Simulation summary

Within r2SCAN, NiIr (space group R-3m) is found to have a density of states at the Fermi level of 1.08 per eV per atom.